formula; system; method; remark; result
gas-phase reaction Ni(MeCp)2 + H2O → Ni(MeCp)(OH) + MeCpH; -; ωB97M-V//PBE0-D3(BJ); "not checked against measurements; unsure, as CCSD(T) disagrees"; "reaction enthalpy change, ΔH_rxn (298 K) 93.4 kJ/mol; reaction free energy at 298 K and 1 bar 80 kJ/mol; reaction free energy at 500 K and 1 bar 70 kJ/mol; reaction free energy at 700 K and 1 bar 60 kJ/mol"
4H polytype of SiC (P6₃mc) in which bismuth occupies 1.56% of the silicon sites (7.6×10²⁰ dopants per cm³); periodic array of neutral dopants, site beside 4 C (quasi-cubic), at the undoped r2SCAN lattice, site symmetry 3m, no spin-orbit coupling; HSE06 on r²SCAN geometries; "not checked against measurements; another form is close in energy, and other methods may prefer it"; "magnetic moment per dopant atom 0.99 μB; Bi magnetic moment 0.15 μB; mag. moment on the atoms bonded to Bi 0.31 μB"
zinc-blende GeSi; point defect Liᵢ, in the growth that favours it most, with chemical potentials relative to the elements of -0.6 eV for Li; r²SCAN with HSE06 band edges; "a lower state may be missing; not checked against measurements"; "E_form at the VBM (q = +1) 0.14 eV; formation energy (EF = Eg/2) 0.68 eV"
gaseous GaI3⁺; doublet, cation of: gallium triiodide; ωB97X-D3(BJ); -; "charge on the Ga atom from Hirshfeld population analysis (HPA) 0.42 e; least positive Hirshfeld partial charge among the iodine atoms 0.12 e; maximum Hirshfeld partial charge among the I atoms 0.23 e; unpaired spin population on gallium from Hirshfeld analysis 0.01; min. Hirshfeld spin on one I atom -0.01; maximum Hirshfeld spin population on a single I atom 0.50"
amorphous In-Ga-Zn-O (In:Ga:Zn = 2:2:1); "O atom (bonded to 2 In and 2 Zn; 3.88 Å from the defect) at interstitial H (charge -1; as H on metal; nearest metals In at 1.8 Å, In at 1.9 Å, Ga at 2.7 Å, Ga at 3.2 Å and In at 3.4 Å)"; LAK on r²SCAN geometries; "such values missed their lab check; a learned potential made the glass; usually not the lowest form at this charge"; electric quadrupole coupling constant C_Q of the O-17 nucleus 1.52 MHz
gas-phase unimolecular decomposition of the MoOBr₂ cation to MoOBr + Br⁺; -; ωB97M-V//ωB97X-D3(BJ); not checked against measurements; ΔE_diss(0 K) 6.29 eV
amorphous Ta₂O₅ with 4.7 OH/nm²; "reaction C4H9S* + H2O → BuSH + OH* at a full inhibitor layer of butanethiol (bound by BuSH + OH* → C4H9S* + H2O; 3.1 per nm²), 1.27 nm² cell"; r²SCAN+rVV10; "one patch of a glass that a learned potential made; the slab has a lower form"; "Bader charge of the reacting Ta atom at the transition state 2.95 e; Bader charge of the reacting S atom at the transition state -0.46 e; Bader charge of the reacting O atom at the transition state -1.22 e; Bader charge of the reacting H atom at the transition state 0.42 e"
gas-phase reaction ReCl₃⁻ → ReCl₂ + Cl⁻; -; ωB97M-V//ωB97X-D3(BJ); "not checked against measurements; a ground state's spin is unsure; the ion may have a lower form"; ΔE_diss(0 K) 2.25 eV
wurtzite-structure AlN containing 4.17 at.% calcium and 4.17 at.% silicon relative to total cations; stress-free, one quasi-random Al44Ca2Si2N48 cell; r2SCAN meta-GGA; -; "ε⊥(0) relative to c at fixed strain 8.03; ε∥(0) for E ∥ c at fixed strain 9.48"
reactant complex of the gas-phase protolysis ScCp3 + HCOOH → Sc(HCOO)Cp2 + CpH; singlet; ωB97X-D3(BJ); -; "Sc–C distance (bond broken in the reaction) 2.43 Å; Sc–C Mayer BO (bond cleaved in the reaction) 0.76; H–O distance (bond broken in the reaction) 1.02 Å; H–O Mayer BO (bond cleaved in the reaction) 0.80; r(Sc–O) for the bond made in the reaction 2.17 Å; Mayer bond order of the Sc–O bond formed in the reaction 0.31"
an O vacancy near the interface of amorphous Al2O3 on amorphous InGa3Zn2O8; 6.7 Å into the amorphous InGa3Zn2O8 from interface 2, total charge +1, reaction: H in the O vacancy → the vacancy + H on a nearby anion; HSE06 + transition-state theory with a kT/h prefactor; "one path at one site in one model; more than one step, with one saddle converged; the products have a lower arrangement; not checked against measurements"; "log10 of the reverse-reaction rate per second with zero-point vibrational energy correction, 125 °C -6.4; log10 of the reverse-reaction rate per second with zero-point vibrational energy correction, 400 °C 1.7"
unsupported (101) nanosheet comprising 6 cationic layers of t-HfO₂ (P42/nmc); indexed on a 3.6 × 3.6 × 5.2 Å cell, bare, doped with 1 Ba for Hf and 1 O vacancy per 45 Å² cell, dopants in the second cation layer; one-shot HSE06 on r²SCAN+rVV10 orbitals and geometries; "not checked against measurements; the doped film is only metastable; the k-mesh can miss a band edge"; "ionization energy (IE) on the side nearer the dopant atoms 7.32 eV; far-side ionization potential (IP) 7.91 eV; electron affinity Eea of the film face nearer the dopant atoms 1.85 eV; electron affinity of the far surface 2.44 eV; theoretical energy gap (counting any surface states) 5.47 eV"